At the PET-OMat-S (machine-learned potential) level, VTaC₂ in P4/mmm shows a single-crystal elastic constant C44 of 158.2 GPa.